reaction AlH3(N(CH3)3)* → AlH2(N(CH3)3)* + H* on Mo(110) precovered with 2.3 (Cp) per nm², surface cell area 1.75 nm² / RPBE//rev-vdW-DF2 (remark: it may split as it lands) / Ea from the adsorbed reactant 0.15 eV
the reaction SiH3N(CH3)2* → SiH2N(CH3)2* + H* on Si-terminated tetragonal MoSi2(112) precovered with 5.6 I per nm², 1.24 nm² cell / optB88-vdW//rev-vdW-DF2 (remark: the same calculation in rev-vdW-DF2 missed its lab check on clean surfaces' barriers; the surface itself rearranges; the layer rearranges into a higher form than its reference, and a lower one may exist; the search may have missed a lower arrangement of the layer) / Ea from the adsorbed reactant 0.57 eV
surface reaction CH3CH2OH_ads → CH3CH2O_ads + H_ads on Ru(0001) with 5.9 × 10¹⁴ cm⁻² of preadsorbed CH3, surface cell area 1.02 nm² / RPBE//rev-vdW-DF2 (remark: the reactant is unbound in this method, so this means little) / Ea from the adsorbed reactant 0.84 eV
the reaction CH3CH(CH3)O* → CH3CH(CH2)O* + H* on Si/Ti-terminated C54-TiSi2(131) (axes a < b < c) / rev-vdW-DF2 (remark: this method missed its lab check) / Ea from the adsorbed reactant 1.33 eV
reaction AlH(Me-amd)* → AlH* + Me-amd* on Al-terminated Ni2Al3(10-11), Me-amd: N,N'-dimethylacetamidinate / optB88-vdW//rev-vdW-DF2 (remark: the same calculation in rev-vdW-DF2 missed its lab check) / Ea from the adsorbed reactant 0.78 eV
the reaction HCOOH* → COOH* + H* on Rh(211) precovered with 1.7 (Cp) per nm², 1.78 nm² cell / optB88-vdW//rev-vdW-DF2 (remark: the same calculation in rev-vdW-DF2 missed its lab check on clean surfaces' barriers; the barrier may be too high, as the path starts above the reactants' lowest state; the layer rearranges into a higher form than its reference, and a lower one may exist; the search may have missed a lower arrangement of the layer; the saddle is mainly another motion than the bond's breaking) / Ea from the adsorbed reactant 0.52 eV / activation barrier for the back reaction starting from separately adsorbed products 1.17 eV
reaction Ir(MeCp)(cod)* → Ir(MeCp)* + cod* on Ir(211) precovered with 7.7 O per nm², 1.82 nm² cell, cod: 1,5-cyclooctadiene / r2SCAN+rVV10//rev-vdW-DF2 (remark: the same calculation in rev-vdW-DF2 missed its lab check on clean surfaces' barriers; an adsorbed state may be short-lived; DFT didn't follow the whole path) / Ea from the adsorbed reactant 1.12 eV
reaction CpH* → (Cp)* + H* on Si-terminated HfSi(210) (axes b < c < a) / optB88-vdW//rev-vdW-DF2 (remark: the same calculation in rev-vdW-DF2 missed its lab check; the saddle is mainly another motion than the bond's breaking) / Ea from the adsorbed reactant 0.36 eV / energy of the activated complex relative to the reactant in the gas phase -0.76 eV
Si2H6* dissociation to SiH3SiH2* + H* on the (112) face of Si-terminated tetragonal WSi2 carrying 4.0 N(CH3)2 per nm², surface cell area 1.24 nm² / RPBE//rev-vdW-DF2 (remark: the reactant is unbound in this method, so this means little) / Ea from the adsorbed reactant 1.36 eV
the reaction Ta(CH3)3Cl2* → Ta(CH3)2Cl2* + CH3* on Si-terminated TaSi2(10-12) precovered with 17.7 Ta per nm², 1.53 nm² cell / optB88-vdW//rev-vdW-DF2 (remark: the same calculation in rev-vdW-DF2 missed its lab check on clean surfaces' barriers; the surface itself rearranges; it may split as it lands; the layer has a lower arrangement that the search missed; the saddle is mainly another motion than the bond's breaking) / Ea from the adsorbed reactant 0.44 eV
surface dissociation step HCO* + * → CO* + H* on Si/Ti-terminated Ti5Si3(0001) / rev-vdW-DF2 (remark: this method missed its lab check; the program warned about an electronic state) / Ea from the adsorbed reactant 1.10 eV
reaction Co(CH3C(CH2)CH3)(tmeda)Cl* → Co(tmeda)Cl* + CH3C(CH2)CH3* on Al/Co-terminated CoAl(110), tmeda: tetramethylethylenediamine / rev-vdW-DF2 (remark: this method missed its lab check; a bond is so stretched that an adsorbate may be little more than its pieces) / Ea from the adsorbed reactant 0.83 eV
the reaction Ru(Me-amd)(CO)* → Ru(Me-amd)* + CO* on Al/Ru-terminated RuAl(110), Me-amd: N,N'-dimethylacetamidinate / rev-vdW-DF2 (remark: this method missed its lab check) / Ea from the adsorbed reactant 0.60 eV
reaction Al(CH3)2Cl* → Al(CH3)2* + Cl* on Al-terminated θ-CuAl2(001) precovered with 2.2 Me-amd per nm², 1.83 nm² cell, Me-amd: N,N'-dimethylacetamidinate / r2SCAN+rVV10//rev-vdW-DF2 (remark: the same calculation in rev-vdW-DF2 missed its lab check on clean surfaces' barriers; the layer rearranges into a lower form than its reference; the layer has a lower arrangement that the search missed; counts from the reactant's rearranged layer; the top may be too high, as its layer is in a higher form than the reactant's) / Ea from the adsorbed reactant 0.40 eV
the reaction SiH3Cl* → SiH3* + Cl* on Co/Si-terminated CoSi(100) precovered with 4.3 PF3 per nm², 1.17 nm² cell / RPBE//rev-vdW-DF2 (remark: it may split as it lands) / Ea from the adsorbed reactant 1.13 eV
the reaction SiH3Cl* → SiH3* + Cl* on Si-terminated NbSi2(10-12) precovered with 6.5 Br per nm², 1.53 nm² cell / optB88-vdW//rev-vdW-DF2 (remark: the same calculation in rev-vdW-DF2 missed its lab check on clean surfaces' barriers; the surface itself rearranges; only an estimate, as no saddle converged) / Ea from the adsorbed reactant 1.16 eV / activation barrier for the back reaction starting from separately adsorbed products 0.93 eV / energy of the activated complex relative to the reactant in the gas phase 0.78 eV